half-Heusler HoNiSb(110) on a monoclinic As$_{2}$Se$_{3}$(010) substrate / r²SCAN+rVV10 with HSE06 band edges (remark: 4f levels left out) / valence band offset ΔE$_{v}$ (positive if lower in As$_{2}$Se$_{3}$): 0.954 eV / conduction band offset ΔE$_{c}$ (positive if lower in As$_{2}$Se$_{3}$): -0.597 eV
MoTeSe on Mo0.75W0.25S2 / r²SCAN+rVV10 with HSE06 band edges / conduction band offset ΔE$_{c}$ (positive if lower in Mo$_{0.75}$W$_{0.25}$S$_{2}$): -0.0830 eV
P-1 Te3SeO8(001) on Cmcm CaSO4(001) / r²SCAN+rVV10 with HSE06 band edges / valence band offset ΔE$_{v}$ (positive if lower in CaSO$_{4}$): 0.873 eV / conduction band offset ΔE$_{c}$ (positive if lower in CaSO$_{4}$): -3.43 eV
niobium digermanide [No. 139] / DFT-r2SCAN / cell volume per atom: 16.3 Å³ per atom